{"formula": "wurtzite Al0.67Sc0.33N alloyed with In at 12.5% of the cation sites", "case": "stress-free, one quasi-random Al26Sc16In6N48 cell, uniform polarization reversal through the layered hexagonal structure", "xc": "r2SCAN+rVV10", "mean travel of the anions relative to the cations [Å]": 1.088, "effective charge of an anion over its travel [e]": -3.02}